[r2SCAN meta-GGA] BaRh5P2 in Immm: imaginary part of the dielectric constant due to interband transitions at 3 eV = 14, imaginary part of the dielectric constant due to interband transitions at 5 eV = 5.7